We ran r2SCAN+rVV10 on the reaction O-H* + MoO2Cl2 → O-MoO2Cl* + HCl on monoclinic ZrO2(-111), hydroxylated (4.5 bridging OH per nm²) (1.33 nm² supercell) and found that its length of the new Mo-O bond in the product is 1.78 Å.
We ran r2SCAN+rVV10 on the reaction O-H* + MoCl5 → O-MoCl4* + HCl on methylated a-SiO2 representing SiOCH, with surface densities of 2.8 nm⁻² for Si-CH3 and 1.4 nm⁻² for OH (1.45 nm² supercell) (remark: one patch of a glass that a learned potential made; the slab may have a lower form) and found that its length of the new Mo-O bond in the product is 1.80 Å.